Q: What does r2SCAN give for an O atom (bonded to 3 In and 1 Zn; 2.98 Å from the defect) at an O vacancy with one H 3.3 Å away (charge -1; as H on metal; the missing O was bonded to 2 In and 2 Zn; the metals nearest to the vacant site are In at 1.6 Å, Zn at 1.8 Å, Zn at 2.0 Å, Zn at 2.3 Å and Zn at 3.6 Å) in amorphous InGaZnO_x (In/Ga/Zn molar ratio 5/1/6) (remark: such values missed their lab check; a learned potential made the glass; it may ionize in a larger cell; metals trap two of the electrons, and in HSE06 such forms are almost never as stable as charge +1)?
A: The C_Q (e²qQ/h) of ¹⁷O is 2.58 MHz and the EFG asymmetry parameter η is 0.20.

Task: estimate the optB86b-vdW on r2SCAN geometries result for vacancy-assisted Au migration in cubic OsAl (Pm3̄m, no. 221) (substituting for Al, as a complex with a vacant Al site) (remark: not checked against measurements; a lower, disordered structure isn't counted; an upper bound; activation energies built on it missed their lab check).
Answer: migration energy for three-dimensional diffusion 4.04 eV and highest saddle-point energy for solute jumps, relative to the most stable solute–vacancy pair 0.99 eV